Calculated properties

| Compound | Space group | Functional | Y–neighbour distance averaged over the 6 closest atoms [Å] |
|---|---|---|---|
| triclinic O12 Sc5 W1 Y1 | P1, #1 | HSE06 | 2.259 |
| monoclinic Sr1 Te4 Y2 | P2/m, #10 | HSE06 | 3.088 |